* amorphous Ta<sub>2</sub>O<sub>5</sub> film surface with an areal OH density of 4.7/nm², reaction Hf(OtBu)4 → Hf(OtBu)3* + OtBu* (Hf(OtBu)4 = tetrakis(tert-butoxo)hafnium), simulation cell cross-section 1.27 nm²: r2SCAN+rVV10 (remark: crowded by its periodic images; one patch of a glass that a learned potential made; the slab has a lower form) d<sub>TS</sub>(Hf–O) of the bond formed in the reaction 2.36 Å, d<sub>TS</sub>(O–Ta) of the bond formed in the reaction 1.98 Å, Hf–O separation at the saddle point for the bond that breaks 2.82 Å, lower bound on the imaginary frequency along the reaction coordinate at the transition state 67 cm-1
* amorphous TiO<sub>2</sub> film surface with an areal OH density of 4.1/nm², reaction HfCp(NMe2)3 → Hf(C5H5)(NMe2)2* + NMe2* (HfCp(NMe2)3 = (cyclopentadienyl)tris(dimethylamido)hafnium), simulation cell cross-section 1.46 nm²: r2SCAN+rVV10 (remark: one patch of a glass that a learned potential made) d<sub>TS</sub>(Hf–O) of the bond formed in the reaction 2.12 Å, d<sub>TS</sub>(N–Ti) of the bond formed in the reaction 1.99 Å, Hf–N separation at the saddle point for the bond that breaks 2.94 Å, lower bound on the imaginary frequency along the reaction coordinate at the transition state 41 cm-1
* TiN(100) (clean surface), reaction Hf(OiPr)4 → Hf(OiPr)3* + OiPr* (Hf(OiPr)4 = tetraisopropoxohafnium), simulation cell cross-section 1.78 nm²: r2SCAN+rVV10 Hf–O separation at the saddle point for the bond that breaks 3.59 Å, lower bound on the imaginary frequency along the reaction coordinate at the transition state 65 cm-1